DFT results

O-deficient site (V_O) with 2 H added, close to the a-Al2O3/a-InGaZnO4 interface, a-InGaZnO4 side of interface 1, d = 1.5 Å
functional: DFT-HSE06
remark: one site in one model; one charge is only metastable; the passivant doesn't stay bonded at the defect; includes a wider rearrangement of the stack; this method missed its lab check
+4/+3 CTL referenced to the VBM of amorphous InGaZnO4: 3.86 eV

V_O–H complex near the a-SiO2/a-InGaZnO4 interface, model 2, a-InGaZnO4 side of interface 1, d = 3.2 Å
functional: TASK
remark: one site in one model; the glass itself may hold the carrier; the passivant doesn't stay bonded at the defect; includes a wider rearrangement of the stack; an unsure charge correction; the same calculation in HSE06 missed its lab check
+3/+1 CTL referenced to the VBM of amorphous InGaZnO4: 1.88 eV